Calculated properties

IrPdSi (F-43m) | r2SCAN+rVV10 | V/N: 14.7 Å^3/atom
Ag₄AlY (F4̄3m, no. 216) | optB88-vdW | V/N: 19.7 Å^3/atom